Computed values

crystal  space group  system  theory  remark  result
gas-phase dissociation SnH(OMe) → SnH + OCH3  -  -  CCSD(T)//ωB97X-D3(BJ)  not checked against measurements  dissociation energy at 0 K 3.34 eV
bare Si(100), with buckled dimers (p(2×2))  -  F atom (bonded to Si, and to Si of the surface) of intact adsorbed SiMe3F, coverage 0.85 per nm²  r²SCAN+rVV10  at best metastable, as a reacted form is lower  F-Si bond distance 1.70 Å; F–Si bond length to the surface 1.96 Å; height above the topmost non-hydrogen atom of the adsorbate-free surface 1.2 Å
amorphous Al2O3 with 7.2 OH per 100 Å² of surface  -  dicarbonyl(methylcyclopentadienyl)(nitrosyl)molybdenum adsorbed on a full inhibitor layer of bis(dimethylamino)dimethylsilane (bound by SiMe2(NMe2)2 + H* → SiC4H12N* + C2H7N; 1.8 per nm²), 1.11 nm² surface unit cell  transition-state theory on r²SCAN+rVV10  not checked against measurements; one patch of a glass that a learned potential made; the slab has a lower form; with estimated vibrations  Arrhenius activation energy for molecular desorption (250 °C) 0.53 eV; log₁₀ of the Arrhenius prefactor for desorption of the intact molecule, in s⁻¹, at 250 °C 17.9; log10(k_des/s⁻¹) for molecular desorption at 150 °C 11.5; log10(k_des/s⁻¹) for molecular desorption at 250 °C 12.8
ruthenium monoaluminide  Pm-3m  vacancy-mediated Au diffusion, Ru-site substitutional–vacancy pair, vacancy also on the Ru site  DFT (r2SCAN)  -  Bader charge of Au in the lowest-energy configuration -1.81 e; magnetic moment of Au in the lowest-energy state 0.0 μB; ΔV_rel (ground state) 2.0 Å3; shortest Au–Al interatomic distance in the most stable configuration 2.68 Å; shortest Au–Ru interatomic distance in the most stable configuration 2.92 Å
H_i in a-Ga-Zn-O (Ga:Zn = 5:1)  -  sample-averaged value  HSE06 (relaxed in HSE06) + transition-state theory with r²SCAN prefactors  a learned potential made the glass; the activation energy is too high, to judge by measurements  activation energy E_a for diffusion of the defect with charge +1 between 100 and 400 °C 1.34 eV
polar Pca2₁ Hf0.5Zr0.5O2 containing Ga on 6.25% of cation sites together with compensating O-site vacancies on 1.56% of O sites  -  film orientation (001), biaxial strain -3%, one Hf15Zr15Ga2O63 SQS, switching path: uniform, polar ↔ spacer layer swap  DFT (r2SCAN)  the same calculation in r2SCAN+rVV10 missed its lab check; real films switch at far lower fields  E_c,int from the path's maximum slope, forward direction 9.4 MV/cm; intrinsic switching field from the maximum slope of the energy path, backward 7.4 MV/cm
amorphous InGaZnO4 of low density (5.53 g/cm³)  -  Ga atom (bonded to 4 O; 2.84 Å from the defect) at interstitial H (charge +1; as a hydroxyl; nearest metals In at 2.6 Å, In at 2.6 Å, In at 2.7 Å, Ga at 2.8 Å and Ga at 2.8 Å)  HSE06 on r²SCAN geometries  such values missed their lab check; a learned potential made the glass; includes a lasting rearrangement of the glass  ⁷¹Ga quadrupolar coupling constant C_Q -10.4 MHz
H-Ge(110) surface with each top Ge atom singly terminated  -  etch step (*Ge)(*GeH)2GeH + MeOH(g) → (*Ge)(*GeH)2Ge(OCH3) + H2(g) (MeOH replacing H), 1.36 nm² supercell  HSE06-D3(BJ)//r²SCAN+rVV10 with a CCSD(T) cluster correction  not checked against measurements  ΔE_ads prior to reaction (< 0 when bound) -0.21 eV; energy of the separated products relative to the separated reactants -0.10 eV; reaction energy from separated reactants to adsorbed products -0.15 eV; desorption energy of the gas-phase product 0.06 eV
peroxide O-O dimer (self-trapped holes, defect charge +2) in amorphous Ga-Zn-O (1:2 Ga:Zn)  -  charge +2, as a peroxide ion, with O bonded to Zn at 1.98 Å, Zn at 2.10 Å, and O bonded to Ga at 1.95 Å, Zn at 2.14 Å, Zn at 2.26 Å  DFT (r2SCAN)  a learned potential made the glass; the holes would rather be in the valence band  r(O–O) 1.500 Å; highest harmonic vibrational frequency of the defect atoms (host fixed) 812 cm⁻¹; mean Bader atomic charge Q_B of the specified O atoms -0.70 e
amorphous In-Ga-Zn-O (In:Ga:Zn = 3:1:1)  -  In atom (bonded to 6 O at 2.08 to 2.35 Å), pristine structure from quench run 2  HSE06 on r²SCAN geometries  such values missed their lab check, which had only other elements; a learned potential made the glass; the sign means little, as η is near 1  ¹¹⁵In quadrupolar coupling constant C_Q -220 MHz
GaN  P63mc  Zn on Ga's site at the inversion domain boundary of the type IDB* on (10-10), charge -1  PBEsol on r²SCAN geometries  not checked against measurements  ΔE_seg (site adjacent to the fault plane, nearest position, negative = segregation favored) -0.055 eV
bare Mo(110)  -  reaction [O]* + Ru(tmm)(CO)3 → [O]Ru(tmm)(CO)2* + CO (Ru(tmm)(CO)3 = tricarbonyl(trimethylenemethane)ruthenium) at a full inhibitor layer of acetic acid (bound by AcOH → C2H3O* + O* + ½ H2; 3.9 per nm²), 1.54 nm² cell  optB88-vdW//r²SCAN+rVV10  not checked against measurements; the top may be a constrained point on the way into the layer  ΔE_TS (vs. separated reactants) 0.95 eV
O interstitial in amorphous In-Ga-Zn-O (In:Ga:Zn = 2:1:1)  -  site that forms a peroxide in charge state 0, with O–In bond lengths of 2.25 and 2.34 Å for one O and 2.23, 2.29 and 2.30 Å for the other  HISS  a learned potential made the glass; not checked against measurements, and a related check on crystals missed; a single hole may be bound too weakly; one site in one model; a lower form of another sort isn't counted  (0/1-) CTL below the CBM 0.72 eV; (1-/2-) CTL below the CBM 1.55 eV; (0/1-) CTL above the VBM 2.33 eV; (1-/2-) CTL above the VBM 1.50 eV
amorphous In-Ga-Zn-O (In:Ga:Zn = 1:3:2)  -  O atom (bonded to 2 Ga and 1 Zn; 3.84 Å from the defect) at an O vacancy holding one H (charge -1; as H on metal; the missing O was bonded to 3 Ga; nearest metals Ga at 1.4 Å, In at 2.1 Å, Zn at 2.4 Å, Ga at 3.3 Å and Ga at 3.4 Å)  LAK on r²SCAN geometries  such values missed their lab check; a learned potential made the glass; metals trap two of the electrons, and in HSE06 such forms are almost never as stable as charge +1  C_Q(¹⁷O) 5.59 MHz
sinoite (disilicon dinitride oxide)  -  defect pair of a N antisite on the O site and a N antisite on the O site (N_O–N_O), charge +2, C1 but nearly Cs symmetry, local vibrational mode: the 2nd highest of 2, in a phonon gap  RPBE at r²SCAN's lattice  its lab check passed, but had no case like this  harmonic frequency 836 cm⁻¹
monoclinic zirconium(IV) oxide  P2_1/c  Sb at the Zr position (Sb_Zr), charge -1, atom: O with 3 Zr at 2.12 to 2.20 Å and 1 Sb at 2.60 Å, 2.6 Å from the defect  r²SCAN ΔSCF  such values missed their lab check  O 1s XPS chemical shift vs. the equivalent site in the defect-free crystal -0.67 eV; O 1s binding energy minus its site-averaged value in the defect-free lattice -0.44 eV; initial-state contribution to the O 1s core-level shift relative to the same site in the perfect crystal -0.52 eV; final-state relaxation contribution to the O 1s BE shift from the perfect-lattice value at the same site -0.15 eV
amorphous SiO2 with 4.1 OH per nm²  -  band of the antisymmetric Si-O stretch of O bonded to two Si (mixed with the bend of OH bonded to Si; one mode per cell) at the reacting site before the step O-H* + O-SiMe2(NMe2)* → (O)2SiMe2* + HNMe2 (earlier: SiMe2(NMe2)2 binds at O-H and loses NMe2 as HNMe2), 1.5 nm² cell  rev-vdW-DF2  one small patch, and a learned potential made the glass  mean internuclear distance r of the bonds taking part in the stretch 1.652 Å
B2 PdSc  -  (110)-oriented single crystal, current direction [001], completely diffuse boundary scattering at the surfaces  r²SCAN + a Boltzmann size-effect model  not checked against measurements; its bulk resistivity comes from a calculation that missed its lab check  resistivity of a 5 nm wide square wire at 295 K 19.4 μΩ·cm; resistivity of a 10 nm wide square wire at 295 K 15.1 μΩ·cm; resistivity of a 20 nm wide square wire at 295 K 12.7 μΩ·cm
trimethylindium molecule adsorbed on the bare (110) surface of In0.5Ga0.5As  -  molecular adsorption, coverage 0.69 nm⁻²  HSE06-D3//r²SCAN+rVV10  the same calculation in r2SCAN+rVV10 missed its lab check; partly dissociated, with a bond stretched by over 18%; the alloy is an ordered stand-in  adsorbate binding energy E_b (more negative = stronger binding) -1.68 eV
dinickel silicide  Pnma  disorder due to antisite defects, long-range order parameter S = 0.74, with 1 fully ordered and 0 fully disordered  DFT-PBEsol  a cell changed shape, which a film might not allow  typical nearest-neighbor distance d(Si–Si) 2.59 Å; typical separation of Si from its nearest Ni neighbour 2.29 Å; typical nearest-neighbor distance d(Ni–Ni) 2.44 Å
amorphous Si3N4 with 4.3 NH2 and 4.3 NH per nm²  -  surface Si atom (bonded to 3 N, and to F of the adsorbate; 1.9 Å below the adsorbate-free surface's top heavy atom) beside reacted XeF2 (split into Xe (with no bond to the surface) and 2 × F (on Si)), coverage 0.86 per nm²  r²SCAN on r²SCAN+rVV10 geometries  one small patch, and a learned potential made the glass; the surface is metastable, as it has a lower form; other products may be lower  atoms-in-molecules (AIM) charge on Si in the ground state 3.11 e; net Bader charge of the core-ionized silicon atom, core-hole charge included 3.08 e
gaseous RhH(Me-amd)(SiH3)(CO)2  -  Me-amd: N,N'-dimethylacetamidinate  ωB97X-D3(BJ)  -  molecular dipole moment 3.87 D
polar orthorhombic (Pca21) Hf0.5Zr0.5O2  -  (001) film at -2% biaxial strain, one quasi-random Hf16Zr16O64 cell  DFT (LDA)  not checked against measurements  lattice constant a 5.094 Å; b lattice parameter 4.897 Å; c-axis length 5.087 Å
gas-phase dissociative ionization e⁻ + SeH(tBu) → Se(tBu) + H⁺ + 2 e⁻  -  -  ωB97M-V//ωB97X-D3(BJ)  not checked against measurements  thermodynamic threshold (T = 0 K) 16.64 eV